DFT results

Task: estimate the DFT (PBE) result for CoPtNi2 in R3m.
Answer: average volume per atom 12.4 Å^3/atom

Task: estimate the PET-MAD-S 1.6+D3(BJ) (machine-learned potential) result for ScGaAlN$_3$ in Imm2 ((001)-plane biaxial strain: +1%).
Answer: average volume per atom 9.7 Å^3/atom